iron palladium (FePd) (P6_3/mmc, no. 194)
functional: SevenNet-0 (machine-learned potential)
elastic constant C44: 42.89 GPa
Poisson's ratio (Hill average): 0.337
longitudinal speed of sound in a polycrystal: 4.470 km/s
transverse speed of sound in a polycrystal: 2.215 km/s
elastic Debye temperature: 307.2 K

ordered Mg0.5Zn0.5Sn0.5Ge0.5O3 (R3, no. 146)
functional: rigid-ion Morse (force field)
elastic constant C44: 55.18 GPa
highest zone-centre vibration of the computed cell: 805.7 cm⁻¹
Poisson's ratio (Hill average): 0.300
longitudinal speed of sound in a polycrystal: 6.765 km/s
transverse speed of sound in a polycrystal: 3.618 km/s
elastic Debye temperature: 548.5 K

Al3N2P (P3m1, no. 156)
functional: SevenNet-0 (machine-learned potential)
elastic constant C44: 43.12 GPa
Poisson's ratio (Hill average): 0.323
Vickers hardness (empirical estimate): 7.687 GPa

In3PAsSb (P3m1)
functional: PBE
remark: doubtful
elastic constant C44: 21.30 GPa
Poisson's ratio (Hill average): 0.319
Vickers hardness (empirical estimate): 2.844 GPa
longitudinal speed of sound in a polycrystal: 3.712 km/s
transverse speed of sound in a polycrystal: 1.913 km/s
elastic Debye temperature: 203.5 K

N2ScY (P4/mmm, no. 123)
functional: PBEsol
remark: doubtful
elastic constant C44: 140.6 GPa
Poisson's ratio (Hill average): 0.199
longitudinal speed of sound in a polycrystal: 8.437 km/s
transverse speed of sound in a polycrystal: 5.171 km/s
elastic Debye temperature: 726.0 K

Co2RhRu (P4/mmm, no. 123)
functional: MACE-MPA-0 (machine-learned potential)
elastic constant C44: 159.3 GPa
Poisson's ratio (Hill average): 0.273
longitudinal speed of sound in a polycrystal: 6.120 km/s
transverse speed of sound in a polycrystal: 3.421 km/s
elastic Debye temperature: 487.3 K

BiSbSe2Te (R3m, no. 160)
functional: SevenNet-0+D3(BJ) (machine-learned potential)
elastic constant C44: 19.06 GPa
Poisson's ratio (Hill average): 0.350

InN3Sc2 (I4/mmm, no. 139)
functional: PBE
elastic constant C44: 134.2 GPa

Al2Ga3N6Sc (P3m1, no. 156)
functional: PET-OMat-S (machine-learned potential)
elastic constant C44: 73.14 GPa
Poisson's ratio (Hill average): 0.267

CuAu-ordered In0.5Ga0.5Sb
functional: PBEsol
remark: doubtful
elastic constant C44: 30.08 GPa
Poisson's ratio (Hill average): 0.320
longitudinal speed of sound in a polycrystal: 3.582 km/s
transverse speed of sound in a polycrystal: 1.842 km/s
elastic Debye temperature: 194.4 K

Ge3Si2Sn (P3m1, no. 156)
functional: PET-OMAD-S (machine-learned potential)
elastic constant C44: 26.53 GPa

Hf2N6Nb3Ti (P3m1, no. 156)
functional: PET-MAD-S 1.6 (machine-learned potential)
elastic constant C44: 165.6 GPa
Poisson's ratio (Hill average): 0.201

BaS2Te (P-42_1m, no. 113)
functional: PBEsol
elastic constant C44: 34.72 GPa
highest zone-centre vibration of the computed cell: 290.4 cm⁻¹
Poisson's ratio (Hill average): 0.198
longitudinal speed of sound in a polycrystal: 3.932 km/s
transverse speed of sound in a polycrystal: 2.412 km/s
elastic Debye temperature: 269.3 K

Cd6S5Te (P3m1, no. 156)
functional: PBEsol
remark: doubtful
elastic constant C44: 13.46 GPa
Poisson's ratio (Hill average): 0.396

Cd2STe (P-4m2)
functional: PBEsol
elastic constant C44: 19.99 GPa
Poisson's ratio (Hill average): 0.363
longitudinal speed of sound in a polycrystal: 3.584 km/s
transverse speed of sound in a polycrystal: 1.660 km/s
elastic Debye temperature: 180.7 K

Y2ScAlN4 (R3m)
functional: PET-OMAD-S (machine-learned potential)
elastic constant C44: 118.4 GPa

CNb2O (P-6m2, no. 187)
functional: SevenNet-0 (machine-learned potential)
elastic constant C44: 71.32 GPa

ordered In0.5Ga0.25Al0.25Sb (P-42m, no. 111)
functional: PBE
remark: doubtful
elastic constant C44: 28.18 GPa
Poisson's ratio (Hill average): 0.302
Vickers hardness (empirical estimate): 2.865 GPa

Cl2CuLi (P3m1, no. 156)
functional: PET-OMat-S+D3(BJ) (machine-learned potential)
elastic constant C44: 5.91 GPa

anatase titanium dioxide
functional: MACE-MPA-0 (machine-learned potential)
elastic constant C44: 53.43 GPa
Poisson's ratio (Hill average): 0.357
longitudinal speed of sound in a polycrystal: 8.175 km/s
transverse speed of sound in a polycrystal: 3.857 km/s
elastic Debye temperature: 567.5 K
experiment: TiO2 (P42/mnm): Poisson's ratio = 0.28 (296 K, purity 99.6%, sample density 4.01 g/cm3); TiO2 (rutile, P42/mnm): longitudinal speed of sound = 9400 m/s (average value), transverse speed of sound = 5.04 km/s (isotropic polycrystalline average), Debye temperature = 781 K (from elastic constants, averaged acoustic velocities)

Au5CuSn6 (R-3, no. 148)
functional: SevenNet-l3i5 (machine-learned potential)
elastic constant C44: 15.70 GPa
Poisson's ratio (Hill average): 0.401

ordered Hf0.5Zr0.5Si0.5Ge0.5O4 (I-4, no. 82)
functional: MACE-MPA-0 (machine-learned potential)
elastic constant C44: 72.29 GPa
highest zone-centre vibration of the computed cell: 791.7 cm⁻¹
energy of mixing from HfZrGe2O8 and HfZrSi2O8 in the I-4 structure: 3.327 meV/atom
Poisson's ratio (Hill average): 0.317
longitudinal speed of sound in a polycrystal: 7.144 km/s
transverse speed of sound in a polycrystal: 3.701 km/s

ordered CdS0.6Te0.4 (I-4m2, no. 119)
functional: PET-OMat-S (machine-learned potential)
elastic constant C44: 21.16 GPa

MgS2SeZn2 (P3m1, no. 156)
functional: PET-OMAD-S (machine-learned potential)
elastic constant C44: 19.89 GPa